Computed values

cubic TiMoNiAl (F-43m); SCAN; volume: 13.8 Å³/atom
monoclinic Ca2LaN2 (C2/m); r2SCAN meta-GGA; lattice constant a: 6.368 Å; lattice constant b: 3.672 Å; lattice constant c: 9.769 Å; density: 3.680 g/cm³; mean distance to the nearest neighbour: 2.487 Å; mean distance from La to its 6 nearest neighbours: 2.626 Å
VTaCSe2 (P3m1), +0.75% biaxial strain in the (11-20) plane; HSE06+D3(BJ); calculated band gap: 0.00 eV
monoclinic magnesium metavanadate (C2/m), +0.8% biaxial strain in the (001) plane; optB86b-vdW (remark: doubtful: this method may have relaxed the cell to another structure than the given one); calculated smallest direct gap: 2.728 eV
Mg2CdSc6Hg3 (Cmmm), on the lattice of Mg2CdSc6Zn3; r2SCAN meta-GGA; density of states within about 0.4 eV of the Fermi level: 0.870 states/eV per atom
monoclinic MgCdHg2S4 (Pm); r2SCAN meta-GGA; density: 5.531 g/cm³; mean distance to the nearest neighbour: 2.503 Å; lattice constant a: 6.748 Å; lattice constant b: 4.151 Å; lattice constant c: 7.140 Å; β of the conventional cell: 90.08 °
InGa2Al3As4Sb2 (Cm), -1.5% uniaxial strain along [100]; r2SCAN meta-GGA; longest distance from Sb to its first shell of neighbours: 2.762 Å; mean transverse strain: 0.391 %
antifluorite sodium oxide; HSE06 hybrid DFT; calculated band gap: 3.52 eV
ZrTi2O6 (Cm), at 7.5 GPa; HSE06 hybrid DFT; volume: 11.0 Å³/atom
orthorhombic Ag2HgSiS2Se2 (Fmm2); DFT (PBEsol); lowest optical phonon at the zone centre (negative if imaginary): 14.21 cm⁻¹
Rb2H2Se (C2/c), on the lattice of Rb2H2Te; r2SCAN meta-GGA; mean distance to the nearest neighbour: 2.428 Å; mean distance from the Se site to its 10 nearest neighbours: 3.719 Å
tetragonal Al2Se5 (I4/m); PBEsol+D3(BJ)-ATM; volume: 22.2 Å³/atom
tetragonal Ag5Cu3 (P4/mmm), +1.5% uniaxial strain along [110]; r2SCAN meta-GGA (remark: without LO-TO splitting); highest zone-center phonon frequency: 230 cm-1
orthorhombic CsCuSe (Cmcm), +2.4% uniaxial strain along [100], other dimensions held; r2SCAN meta-GGA; lowest optical phonon at the zone centre (negative if imaginary): 22.00 cm⁻¹; mean electronic relative permittivity: 3.967; long-wavelength refractive index (mean over directions): 1.992
CdMn4Se4Te (Cm), on the lattice of CdZn4Se4Te; DFT (PBEsol); density of states within about 0.2 eV of the Fermi level: 0.486 states/eV per atom; spin polarisation near the Fermi level: -45.21 %; largest spin moment on one atom: 4.200 μB
trigonal TiSn3S6Te2 (P3m1); r²SCAN+D3(BJ); lattice constant a: 3.692 Å; lattice constant c: 24.64 Å; density: 4.862 g/cm³; mean distance to the nearest neighbour: 2.598 Å
tetragonal Cu2GaAl3 (P-4m2); MACE-MPA-0 (machine-learned potential); volume: 16.2 Å³/atom
Rb2NbF4 (I4/mmm); r2SCAN meta-GGA; formation energy: -2.47 eV/atom
Mo2CP (P63/mmc); LAK; formation energy: -0.13 eV/atom
trigonal SrGe2Se3 (P-3m1); DFT (PBEsol); lowest optical phonon at the zone centre (negative if imaginary): -29.40 cm⁻¹
tetragonal In2Ga2AlAs5 (I-4m2), +0.8% biaxial strain in the (001) plane; HSE06 hybrid DFT; calculated band gap: 1.03 eV
tetragonal Mo2Co5NiAl4 (I4/mmm); DFT (PBEsol); formation energy: -0.41 eV/atom
beta-cristobalite-type germanium dioxide (I-42d); DD-RSH-CAM; calculated band gap: 8.41 eV; vs experiment: GeO2 (rutile, P42/mnm): band gap = 4.68 eV
tetragonal Mn3Ge (I4/mmm), +1% biaxial strain in the (100) plane; PBEsol+SOC (remark: not the ground state); net magnetic moment: 1.17 μB/atom; vs experiment: unstrained Mn3Ge (D0_22, I4/mmm): saturation moment per atom = 0.23 μB (298 K, composition Mn3.4Ge)